{"formula": "kieserite-type H2MnSeO5", "case": "neutral manganese on the selenium site, 36 atoms per supercell", "xc": "LDA", "remark": "not the ground state", "calculated widest gap near the Fermi level [eV]": 0.332, "calculated gap between filled and empty levels [eV]": 0.055}
{"formula": "Cu1 Pd5 Ti2", "sg": "No. 139", "xc": "BEEF-vdW", "net moment [μB/atom]": 0.14}
{"formula": "Ag1 Ca2 Cu2", "sg": "No. 15", "case": "(100) surface plane, 14.2 Å thick film", "xc": "MACE-MPA-0 (machine-learned potential)", "surface energy [J/m2]": 0.69}
{"formula": "Ir1 Nb3", "sg": "No. 223", "case": "tungsten at the iridium position, 1 of 8 replaced", "xc": "optB88-vdW", "remark": "doubtful: it includes the strain energy of another functional's geometry", "substitution energy [eV]": 1.55}
{"formula": "ordered Hg0.5Zn0.5Se", "sg": "No. 8", "case": "(010) surface plane, 6.2 Å thick film", "xc": "SG4", "electron affinity [eV]": 4.16}
{"formula": "Cd4Se3Te", "sg": "R3m", "case": "(11-20) surface, 6.6 Å film", "xc": "r²SCAN", "surface energy [J/m2]": 0.34}
{"formula": "Ag6 Sn5", "sg": "No. 12", "xc": "r²SCAN", "density of states within about 0.4 eV of the Fermi level [states/eV per atom]": 0.341}
{"formula": "Co1 Pt3", "sg": "No. 166", "case": "(11-20) surface plane, 6.8 Å thick film", "xc": "r²SCAN", "mean distance to the nearest neighbour [Å]": 2.547, "distance between the film's outermost nuclei [Å]": 5.280, "shortest distance between two atoms [Å]": 2.394}
{"formula": "Ba3IrO7", "sg": "P4/mbm", "case": "(100) surface, 7.8 Å film", "xc": "r²SCAN", "mean distance to the nearest neighbour [Å]": 2.124, "distance between the film's outermost nuclei [Å]": 6.489, "shortest distance between two atoms [Å]": 1.800}
{"formula": "Cl1 Cs1 F1", "sg": "No. 139", "case": "(110) surface plane, 6.0 Å thick film", "xc": "HISS", "electron affinity [eV]": 1.82}
{"formula": "Cu2 In1 Pt3", "sg": "No. 65", "xc": "PBEsol", "bulk modulus [GPa]": 207}
{"formula": "Al4 B1 Ga3 N8", "sg": "No. 8", "case": "neutral boron self-interstitial, 48 atoms per supercell", "xc": "DSH", "remark": "doubtful", "calculated widest gap near the Fermi level [eV]": 1.976}
{"formula": "YPdAs2", "sg": "P4/nmm", "case": "(100) surface, 12.0 Å film", "xc": "r²SCAN", "remark": "doubtful: the cells may differ in a second way, such as a distortion that only some of them made, so their differences needn't come from the stated change", "surface energy [J/m2]": 1.04}
{"formula": "Os3 Pd4", "sg": "No. 12", "xc": "BEEF-vdW", "calculated band gap [eV]": 0.00}
{"formula": "S6 Se2 V1 W3", "sg": "No. 44", "case": "arsenic at the sulfur position (next to 3 W), 1 of 12 replaced", "xc": "mBEEF", "remark": "doubtful: it includes the strain energy of another functional's geometry", "substitution energy [eV]": 2.12}
{"formula": "Al4 Ba2 Ga3 Ge1", "sg": "No. 115", "case": "neutral gallium vacancy (4-fold site), 40-atom supercell, elemental reference states", "xc": "r²SCAN+SOC", "remark": "doubtful: it includes the strain energy of another functional's geometry", "defect formation energy [eV]": 1.14}
{"formula": "Mn5Si3-type pentavanadium trisilicide", "case": "titanium at the vanadium position (15-fold site), 1 of 20 replaced", "xc": "r²SCAN+rVV10", "remark": "doubtful: it includes the strain energy of another functional's geometry", "substitution energy [eV]": -0.57}
{"formula": "Sc2 Y1 Zn1", "sg": "No. 99", "case": "neutral zinc vacancy, 32 atoms per supercell", "xc": "r²SCAN", "mean outward shift of the defect site's first shell of neighbours [Å]": -0.014, "largest shift of a host atom [Å]": 0.089}
{"formula": "FeSi (iron monosilicide)", "case": "(110) surface slab, thickness of about 14 Å, with substitution of the outermost Fe by Os", "xc": "rev-vdW-DF2", "work function [eV]": 4.98}
{"formula": "Al1 Pd3", "sg": "No. 140", "case": "neutral interstitial carbon atom, 32 atoms per supercell", "xc": "r²SCAN", "density of states within about 0.4 eV of the Fermi level [states/eV per atom]": 0.364}
{"formula": "Bi2CuO4", "sg": "P4/ncc", "case": "Pb substituting for Bi, 1 in 8", "xc": "r²SCAN", "remark": "not the ground state", "lattice constant a [Å]": 8.446, "lattice constant c [Å]": 5.887, "mean distance from the doped site to its 4 nearest neighbours [Å]": 2.399, "change in volume per atom [%]": -0.577}
{"formula": "NbCoAl", "sg": "I4mm", "xc": "r²SCAN", "lattice constant a [Å]": 2.899, "lattice constant c [Å]": 10.15}
{"formula": "Au4 Fe2 Pd3", "sg": "No. 12", "xc": "r²SCAN", "mean distance from Fe to its 12 nearest neighbours [Å]": 2.800}
{"formula": "Zr12Mn2CuAu", "sg": "Cmmm", "xc": "vdW-DF3-opt2", "density of states within about 0.4 eV of the Fermi level [states/eV per atom]": 1.044, "energy of mixing from Zr6MnAu and Zr6MnCu in the Cmmm structure [meV/atom]": 4.160}
{"formula": "1T-SiTe2", "sg": "P-3m1", "case": "Cu substituting for Si, 1 in 9", "xc": "r²SCAN+rVV10", "lattice constant a [Å]": 3.758, "lattice constant c [Å]": 6.761, "mean distance from the doped site to its 6 nearest neighbours [Å]": 2.695, "change in volume per atom [%]": -1.275}
{"formula": "HfCoGe", "sg": "P4/nmm", "xc": "HSE06", "density of states within about 0.4 eV of the Fermi level [states/eV per atom]": 0.449}
{"formula": "Co2 Ga1 Ge2", "sg": "No. 164", "xc": "r²SCAN", "density of states within about 0.2 eV of the Fermi level [states/eV per atom]": 0.330}
{"formula": "As1 La1 Ru2 Si1", "sg": "No. 107", "case": "(100) surface plane, 6.3 Å thick film", "xc": "r²SCAN", "mean distance to the nearest neighbour [Å]": 2.495, "distance between the film's outermost nuclei [Å]": 4.458, "shortest distance between two atoms [Å]": 2.272}
{"formula": "Ag1 Lu1 Te2", "sg": "No. 164", "case": "(10-10) surface plane, 11.1 Å thick film", "xc": "HSE12s", "calculated smallest direct gap [eV]": 1.475}
{"formula": "Ba2 Ge1 Pt6 Sn1", "sg": "No. 12", "case": "neutral platinum self-interstitial, 30-atom supercell, elemental reference states", "xc": "HSE06", "remark": "doubtful: it includes the strain energy of another functional's geometry", "defect formation energy [eV]": 0.52}
{"formula": "C3 Ge1 Si4 Sn2", "sg": "No. 8", "xc": "HSE06", "remark": "doubtful: it includes the strain energy of another functional's geometry", "energy of mixing from Sn3Si4C3 and Ge3Si4C3 in the Cm structure [meV/atom]": -4.091}
{"formula": "Mo3 Nb2 W2", "sg": "No. 12", "xc": "r²SCAN+SOC", "remark": "doubtful: it includes the strain energy of another functional's geometry", "energy of formation [eV/atom]": -0.07}